Task: estimate the HSE06-D3(BJ)//r2SCAN+rVV10 result for a neutral S atom on As's site in clean GaAs(111)B-(2×2) surface (1.66 nm² supercell) (remark: r2SCAN+rVV10 missed its lab check; includes a rearrangement of the surface).
Answer: segregation energy from the fifth atomic layer to an adatom's place (negative if favourable) -0.20 eV and segregation energy from the fifth atomic layer to the top atomic layer (a site that bears an adatom) (negative if favourable) -0.75 eV